r2SCAN+rVV10 predicts that GaTaO4 (space group P21212) (remark: doubtful: it includes the strain energy of another functional's geometry) has an energy relative to the P2/c ordering of 51.54 meV atom⁻¹.
MACE-MPA-0 (machine-learned potential) predicts that ordered NbAl0.5Ga0.5 (space group F222) has an energy relative to the P2/c ordering of -10.87 meV atom⁻¹.
PET-MAD-S 1.6 (machine-learned potential) gives PtMoO4 (space group P21212) an energy relative to the P2/c ordering of 40.18 meV atom⁻¹.
hybrid DFT (HSE06) gives InTaO4 (space group C2) an energy relative to the P2/c ordering of 43.67 meV atom⁻¹.